DFT results

* Hf2ZrS5Se (P3m1), -0.75% biaxial strain in the (0001) plane: r²SCAN+D3(BJ) lattice strain perpendicular to the (0001) planes 0.331 %
* SnPtS4 (C2/m, #12), +3% biaxial strain in the (001) plane: optB88-vdW atomic volume 22.7 Å^3/atom